DFT results

At the HSE06 level, the (010) surface of InGaSb2 (space group Pmn21) (18.0 Å film) shows an ionisation energy of 4.73 eV.

At the PBEsol level, orthorhombic PbTi$_2$SnO$_6$ (space group Amm2) shows a Hill-averaged shear modulus G$_H$ of 39.74 GPa, a Young's modulus (Voigt–Reuss–Hill average) of 100.4 GPa, a ν$_{VRH}$ of 0.264, an isotropic aggregate V$_P$ of 4.328 km/s, an aggregate shear-wave velocity V$_S$ of 2.452 km/s and a Debye temperature from elastic wave velocities of 345.2 K.

At the LDA level, the tetragonal MgLaPdSi$_2$(100) surface (space group I-4m2) (t$_{film}$ = 8.3 Å) shows a work function of 3.86 eV.

At the HSE06 level, trigonal SrBeSbH (space group P3m1) shows an E$_f$ of -0.70 eV/atom.

At the PBEsol level, $\mathrm{In_{Ti}}$ in vacancy-ordered double perovskite rubidium hexabromotitanate(IV) (1-in-4 replacement) shows a substitution energy E$_{sub}$ of 3.32 eV.

According to LDA, the orthorhombic Cd$_5$SSe$_4$(100) surface (space group Immm) (t$_{film}$ = 5.9 Å) has a theoretical band gap of 0.00 eV.

According to LDA, trigonal Pd$_2$SnSe$_3$ (space group P-3) has a density of states within about 0.4 eV of the Fermi energy of 0.497 states/eV per atom.

According to HSE06, $\mathrm{Si_{P}}$ (site 4 of 5) in monoclinic In$_4$Al$_4$P$_5$Sb$_3$ (space group Pm) (1-in-10 replacement) has a theoretical largest eigenvalue gap in the neighborhood of the Fermi level of 0.619 eV and a theoretical energy of the lowest unoccupied state relative to the highest occupied state of 0.000 eV.

According to r2SCAN, the (010) surface of N<sub>4</sub>RuTiZr<sub>2</sub> (space group No. 11) (thickness t = 6.4 Å) has a ⟨d$_{NN}$⟩ of 2.008 Å, a z$_{max}$ − z$_{min}$ of the slab's atomic positions of 5.200 Å and a shortest interatomic contact of 1.923 Å.

According to optB88-vdW, $\mathrm{Hf_{Ta}}$ in tetragonal YTaGe (space group I4/mmm) (1-in-10 replacement) (remark: doubtful: it includes the strain energy of another functional's geometry) has a substitution energy E$_{sub}$ of -0.28 eV.

At the PBEsol level, the cubic Ti$_6$CSb$_2$(111) surface (space group Fm-3m) (t$_{film}$ = 19.1 Å) shows a density of states within about 0.2 eV of the Fermi energy of 1.057 states/eV per atom.

At the SevenNet-0 (machine-learned potential) level, the monoclinic VNbO$_4$(010) surface (space group C2/c) (t$_{film}$ = 10.0 Å) shows a surface formation energy of 0.30 J m-2.

According to r2SCAN, the tetragonal Cd$_4$MnS$_4$Se(100) surface (space group I-4) (t$_{film}$ = 4.6 Å) has an ionisation energy of 5.83 eV.

At the mBEEF level, orthorhombic Mo$_2$W$_2$PdPt$_7$ (space group Pmm2) shows a density of states within about 0.4 eV of the Fermi energy of 0.545 states/eV per atom.

According to r2SCAN+D4, the rhombohedral Cd$_4$ZnS$_4$Se(11-20) surface (space group R3m) (t$_{film}$ = 6.1 Å) has a surface formation energy of 0.57 J m-2.

At the LDA level, the tetragonal SrNbIr(100) surface (space group P4/nmm) (t$_{film}$ = 9.1 Å) shows a work function of 2.58 eV.